Formula; Functional; Remark; Work function Φ [eV]
Cu3Sb surface alloy on Cu(111), confined to the top layer; PBEsol; the added element's arrangement is assumed; 4.39
I/Co(0001) adsorption system (θ_I = 1/4 ML); RPBE; the added element's arrangement is assumed; 4.38